Computed values

We ran HSE03 on alpha-AlF₃ (R3̄c, no. 167) and found that its theoretical smallest direct gap is 9.894 eV. As measured, it has a band gap of 11.0 eV (approximate value).
We ran PBE on the (010) As1 P1 Ta2 surface (Imm2, no. 44) (slab thickness = 5.1 Å) and found that its mean distance to the nearest neighbour is 2.506 Å, its distance between the film's outermost nuclei is 3.683 Å and its shortest distance between two atoms is 2.446 Å.
We ran HSEsol on B substituting for C (site 1 of 2) in SnSi3C4 (R3m) (under -0.5% of biaxial strain in the (111) plane (on the ordered crystal's own axes), 1 in 16) (remark: doubtful) and found that its net spin moment of the cell is 0.000 μB and its largest spin moment on one atom is 0.000 μB.
We ran HSE06 on the (112̄0) Bi1 Sb1 surface (R3m, no. 160) (slab thickness = 8.9 Å) and found that its ionization potential is 4.5 eV.
When a thin (001)-oriented layer of Mo2 Si6 W1 (approximately 10 Å in thickness, {100}-oriented with respect to the parent tetragonal axes) is calculated with PBEsol, the lattice constant a is 3.196 Å, the lattice constant b is 7.821 Å, the mean distance to the nearest neighbour is 2.552 Å and the height between the outermost atoms is 7.881 Å.
When substitutional Ba on the Sr site (BaSr) in Nb3 O6 Sr1 (R3m, no. 160) (1 out of 7) is calculated with r2SCAN, the density of states within about 0.4 eV of the Fermi level is 0.401 states/eV per atom.
When a sheet of SnSSe (Cm) (2 layers) is calculated with HSE06 (remark: doubtful), the electron affinity is 5.1 eV.
When As1 H5 O10 P2 (P1̄, no. 2) is calculated with r2SCAN (remark: doubtful), the hole mass (harmonic mean over directions) is 7.076 m_e.